{"compound": "CaAl2Se4", "space_group": "R-3m, #166", "method": "DD-r2SCANH with spin-orbit coupling", "DD-r2SCANH minimum direct gap minus fundamental gap [eV]": 0.00}
{"compound": "Cd(NH2)I", "space_group": "Pmma, #51", "method": "optB86b-vdW", "magnetic moment per atom [Bohr magnetons per atom]": 0.0}
{"compound": "Mg3OsH6", "space_group": "Cmc21", "method": "r2SCAN meta-GGA", "mean atomic volume [Å3/atom]": 10}
{"compound": "Sr4Fe3ZrO12", "space_group": "R-3, #148", "method": "PBEsol+U", "remark": "without LO-TO splitting", "top zone-centre optical mode [1/cm]": 779}